Computed values

When a surface Zr atom (bonded to 5 O and 2 F; 1.4 Å below the surface's top heavy atom; one of 4 alike) of fluorinated (001) surface of monoclinic ZrO2 with a bridging F coverage of 7.5 nm⁻² is calculated with HSE06 ΔSCF on r2SCAN+rVV10 geometries (remark: its lab check passed, but had no case like this; its calibration, in a metal, may not carry over; less sure for a transition metal in a compound), the Zr 3d5/2 photoelectron peak position on a vacuum-referenced binding-energy scale calibrated with one experimental line is 188.16 eV.
We ran PBE0-D3(BJ)//ωB97X-D3(BJ) on the gas-phase conversion of Al(C2H5)3 to Al(C2H5)2(SiH3) via silylation by Si2H6 with release of SiH3CH2CH3 (remark: not checked against measurements) and found that its H(products) − H(reactants) at 298 K is -9.5 kJ mol⁻¹.
We ran scalar-relativistic r2SCAN on a two-atom system of uncharged P and Ca in free space (ΔE = E_pair − ΣE_atom, lowest electronic state identified) (remark: not checked against measurements) and found that its two-body interaction energy at 1.6 Å separation is 5.994 eV, its two-body interaction energy at 1.8 Å separation is 1.741 eV, its two-body interaction energy at 2 Å separation is -0.356 eV and its two-body interaction energy at 2.2 Å separation is -1.206 eV.
When an O atom (bonded to 2 In and 2 Zn at 2.01 to 2.18 Å) in amorphous In-Ga-Zn-O (In:Ga:Zn = 1:1:4) (defect-free, melt-quenched sample 2) is calculated with HSE06 on r2SCAN geometries (remark: such values missed their lab check; a learned potential made the glass), the electric quadrupole coupling constant C_Q of the O-17 nucleus is -2.97 MHz.
We ran ωB97M-V//ωB97X-D3(BJ) on gaseous SbHPh (name: hydrido(phenyl)antimony) (remark: not checked against measurements) and found that its adiabatic electron affinity is 1.42 eV.
We ran LC-ωPBE-D3(BJ)/SMD//B3LYP-D4 on Ga(OH)2(H2O)–NHGa(OH)2(H2O) + H2O (aqueous Ga–N cleavage, GaN cluster model) (hydrolysis pathway, in pure water, 3 extra water molecules treated explicitly) (remark: this method missed its lab check; includes the metal's uptake of water; the metal may hold too few waters; forms with a further bridge, which can be much lower, were left out) and found that its ΔG of the reactant complex vs. separated reactants (25 °C) is -10.7 kJ mol⁻¹, its G(TS) − ΣG(isolated reactants) for Ga–N bond cleavage at 25 °C is 57.9 kJ mol⁻¹ and its relative free energy of the product complex (PC) at 25 °C, with the sum of the isolated reactants set to zero is -24.0 kJ mol⁻¹.
We ran rev-vdW-DF2 on AlFI on Al-terminated Al3Ta(110) (remark: this method missed its lab check) and found that its ΔE_f [Al(s), HF(g), HI(g), H2(g) reference] is -3.44 eV.
We ran HSE06 + Boltzmann transport with a constant mean free path on Ta5Ge3B (P63/mcm, no. 193) (r²SCAN geometry) (remark: the same calculation in r2SCAN missed its lab check; a component's sign depends on the scattering that is assumed) and found that its low-field ordinary Hall constant at 295 K for a field applied along the a direction (positive if hole-like) is -1.57 ×10⁻¹⁰ m³/C, its ordinary part of the weak-field Hall coefficient at 295 K for H//c (R_H < 0 if electron-like) is 1.97 ×10⁻¹⁰ m³/C and its direction-averaged initial slope dρ_H/dB of the ordinary Hall resistivity at 295 K (negative if electron-like) is -0.392 ×10⁻¹⁰ m³/C.
We ran ωB97M-V//r2SCAN+rVV10 on the reaction Ti(CH3)* + F* + Al(CH3)3(g) → Ti(CH3)2* + AlF(CH3)2(g) at a top Ti atom (originally bonded to 4 O and 2 F) on anatase TiO2(101) after fluorination to 10.3 F nm⁻² (1.16 nm² slab cell) (remark: not checked against measurements; a state may be metastable) and found that its ligand-uptake reaction energy is 0.41 eV.
When the reaction CHC* → C2* + H* on Ru(10-15) is calculated with harmonic transition-state theory on RPBE//rev-vdW-DF2, the log10 of the rate constant of the forward reaction in s⁻¹ at 200 °C is 5.8, the log10 of the rate constant of the forward reaction in s⁻¹ at 300 °C is 7.1, the log10 of the rate constant of the forward reaction in s⁻¹ at 400 °C is 8.1 and the log10(k_rev/s⁻¹) at 300 °C, per site at unit coverages is 6.5.
We ran LAK on r2SCAN geometries on an O atom (neighbours Ga at 1.94 Å (which has 3 O), Ga at 1.94 Å (4 O), Zn at 2.17 Å (4 O), In at 2.27 Å (4 O); 2.7 Å from the defect) at an O vacancy holding one H (charge +1; as H on metal; the missing O was bonded to 1 In and 2 Ga; nearest metals Ga at 1.8 Å, Ga at 1.8 Å, In at 2.2 Å, Zn at 3.4 Å and In at 3.4 Å) in amorphous InGaZnO4 of low density (5.53 g/cm³) (remark: such values missed their lab check; a learned potential made the glass) and found that its electric quadrupole coupling constant C_Q of the O-17 nucleus is -2.97 MHz and its asymmetry parameter of the nuclear quadrupole interaction is 0.66.
We ran r²SCAN on H_i at the SiO2/GaN interface for both polarities of GaN (2.2 Å into the GaN from interface 2, the N face, (000-1), of GaN against SiO2, bonded to 1 N at charge +1, bonded to 3 Ga at charge -1, Fermi level at the VBM of GaN, against H2 molecules) (remark: one site in one model; not checked against measurements) and found that its defect formation energy in charge state +1 is -0.91 eV, its defect formation energy in charge state 0 is 2.78 eV and its defect formation energy in charge state -1 is 3.94 eV.
When the product complex of the gas-phase protolysis Ni(CH2CHCH2)Cp + HCl → Ni(CH2CHCH2)Cl + CpH (multiplicity: singlet) is calculated with ωB97X-D3(BJ), the r_H–C (bond formed during the reaction) is 1.10 Å and the bond order (Mayer) of the H–C bond formed on going from reactants to products is 0.91.
When N2 adsorbed on amorphous Si3N4 (NH2: 4.3 nm⁻², NH: 4.3 nm⁻²) (associative (non-dissociative) adsorption at 0.86 nm⁻²) is calculated with ωB97M-V//r2SCAN+rVV10 (remark: not checked against measurements; one small patch, and a learned potential made the glass; the surface is metastable, as it has a lower form), the energy of adsorption, negative when adsorption is favorable is -0.19 eV.
When O2 adsorbed on chlorinated m-HfO2(-111) (2.3 nm⁻² terminal Cl, 6.9 nm⁻² bridging Cl) (associative (non-dissociative) adsorption at 0.76 nm⁻²) is calculated with r2SCAN+rVV10 (remark: not checked against measurements), the energy of adsorption, negative when adsorption is favorable is -0.13 eV.
We ran DD-PBE0 on HSE06 geometries on a silicon–carbon divacancy (V_Si–V_C) in 4H-carborundum (P63mc, no. 186) (4H polytype, charge +1, spin 3/2, on the hexagonal site of C and the hexagonal site of Si, about C3v symmetry, nucleus: Si with 4 C at 1.88 to 1.89 Å, 4.61 Å from the atom with the most spin, mean of 3 alike) (remark: a state with opposed spins is lower; not HSE06's ground state; the isotropic part lacks core polarization) and found that its ²⁹Si a_iso is -1.92 MHz and its anisotropic part b of the silicon-29 hyperfine interaction (where A∥ = a + 2b) is -0.46 MHz.